Computed values

TASK run on RbMgAgTe2 [I-4m2] finished: effective mass of electrons = 0.26 m₀
DFT-HSE06 run on Ca₂NSbSr [No. 123] finished: effective mass of electrons = 0.20 m₀
DFT-r2SCAN run on In₂N₃Sc [No. 44] finished: effective mass of electrons = 0.26 m₀
DFT-PBEsol run on Li₂O₄RhTl [No. 10] finished: effective mass of electrons = 0.97 m₀
AM05 run on ordered Hg₀.₂₅Zn₀.₇₅Se₀.₅Te₀.₅ [No. 6] (remark: doubtful: the gap is so narrow that the bands may be inverted) finished: effective mass of electrons = 0.04 m₀
AK13 run on Ag₂Cl₄CsTl [No. 10] (remark: doubtful) finished: effective mass of electrons = 0.67 m₀
DFT-r2SCAN run on Nb₂Se₅ [No. 12] (remark: doubtful: it relaxed to a cell whose proportions differ from the given one's by over 8%) finished: effective mass of electrons = 0.52 m₀
rev-vdW-DF2 run on HfS₅SeTiZr [No. 8] (remark: doubtful) finished: effective mass of electrons = 0.73 m₀
DFT-r2SCAN run on Ca2CdH6 [Fm-3m] finished: effective mass of electrons = 0.55 m₀
HISS run on Hg2Cd2Se2TeS [P1] finished: effective mass of electrons = 0.09 m₀
DFT-r2SCAN run on As₂B₅PSb₂ [No. 44] (remark: doubtful) finished: effective mass of electrons = 0.30 m₀
DFT (LDA) run on CsRb2InBrCl3 [Pm] finished: effective mass of electrons = 0.61 m₀